DFT results

CoMo (space group Pm-3m) | PBE (remark: not the ground state) | density of states within about 0.2 eV of the Fermi level: 1.457 states/eV per atom | spin polarisation near the Fermi level: -17.23 % | largest spin moment on one atom: 1.527 μB